Computed values

Formula & Symmetry & Method & Result \\
\hline
Gd3BiO7 & #2 & r²SCAN & √⟨u²⟩ per Cartesian component for Gd at 0 K 0.031 Å; √⟨u²⟩ per Cartesian component for Bi at 0 K 0.026 Å; √⟨u²⟩ per Cartesian component for O at 0 K 0.058 Å \\
BaMn3(PO4)3 & #74 & r2SCAN+U & √⟨u²⟩ per Cartesian component for Ba at 0 K 0.038 Å; √⟨u²⟩ per Cartesian component for Mn at 0 K 0.043 Å; √⟨u²⟩ per Cartesian component for P at 0 K 0.040 Å; √⟨u²⟩ per Cartesian component for O at 0 K 0.058 Å \\
InAsO4 & I41/amd & r²SCAN & √⟨u²⟩ per Cartesian component for In at 0 K 0.033 Å; √⟨u²⟩ per Cartesian component for As at 0 K 0.034 Å; √⟨u²⟩ per Cartesian component for O at 0 K 0.060 Å \\
Y6RuO12 & R-3 & r²SCAN & √⟨u²⟩ per Cartesian component for Y at 0 K 0.036 Å; √⟨u²⟩ per Cartesian component for Ru at 0 K 0.030 Å; √⟨u²⟩ per Cartesian component for O at 0 K 0.057 Å \\
CaPt5 & #191 & r²SCAN & √⟨u²⟩ per Cartesian component for Ca at 0 K 0.060 Å; √⟨u²⟩ per Cartesian component for Pt at 0 K 0.031 Å \\
Sr6Se5S & #12 & r2SCAN+rVV10 & √⟨u²⟩ per Cartesian component for Sr at 0 K 0.043 Å; √⟨u²⟩ per Cartesian component for Se at 0 K 0.044 Å; √⟨u²⟩ per Cartesian component for S at 0 K 0.055 Å \\
NiCr3(SO4)6 & #146 & r2SCAN+U & √⟨u²⟩ per Cartesian component for Ni at 0 K 0.042 Å; √⟨u²⟩ per Cartesian component for Cr at 0 K 0.038 Å; √⟨u²⟩ per Cartesian component for S at 0 K 0.040 Å; √⟨u²⟩ per Cartesian component for O at 0 K 0.062 Å \\
Pb2O3 & P21/c & r²SCAN & √⟨u²⟩ per Cartesian component for Pb at 0 K 0.033 Å; √⟨u²⟩ per Cartesian component for O at 0 K 0.063 Å \\
Ga2TeSe2 & #109 & r2SCAN+rVV10 & √⟨u²⟩ per Cartesian component for Ga at 0 K 0.046 Å; √⟨u²⟩ per Cartesian component for Te at 0 K 0.047 Å; √⟨u²⟩ per Cartesian component for Se at 0 K 0.044 Å \\
Sn3O4 & #135 & r²SCAN & √⟨u²⟩ per Cartesian component for Sn at 0 K 0.037 Å; √⟨u²⟩ per Cartesian component for O at 0 K 0.059 Å \\
CaMn7O12 & Im-3 & r2SCAN+U & √⟨u²⟩ per Cartesian component for Ca at 0 K 0.053 Å; √⟨u²⟩ per Cartesian component for Mn at 0 K 0.039 Å; √⟨u²⟩ per Cartesian component for O at 0 K 0.057 Å \\
CuGaTeS & #9 & r²SCAN & √⟨u²⟩ per Cartesian component for Cu at 0 K 0.052 Å; √⟨u²⟩ per Cartesian component for Ga at 0 K 0.044 Å; √⟨u²⟩ per Cartesian component for Te at 0 K 0.037 Å; √⟨u²⟩ per Cartesian component for S at 0 K 0.050 Å \\
CeMn(AsO4)2 & I-4m2 & r2SCAN+U & √⟨u²⟩ per Cartesian component for Ce at 0 K 0.031 Å; √⟨u²⟩ per Cartesian component for Mn at 0 K 0.049 Å; √⟨u²⟩ per Cartesian component for As at 0 K 0.036 Å; √⟨u²⟩ per Cartesian component for O at 0 K 0.063 Å \\
h-ZrRuP & #189 & r²SCAN & √⟨u²⟩ per Cartesian component for Zr at 0 K 0.035 Å; √⟨u²⟩ per Cartesian component for Ru at 0 K 0.035 Å; √⟨u²⟩ per Cartesian component for P at 0 K 0.045 Å \\
NaSnP & #186 & r2SCAN+rVV10 & √⟨u²⟩ per Cartesian component for Na at 0 K 0.077 Å; √⟨u²⟩ per Cartesian component for Sn at 0 K 0.043 Å; √⟨u²⟩ per Cartesian component for P at 0 K 0.055 Å \\
Ge2Te3 & #162 & r2SCAN+rVV10 & √⟨u²⟩ per Cartesian component for Ge at 0 K 0.048 Å; √⟨u²⟩ per Cartesian component for Te at 0 K 0.043 Å \\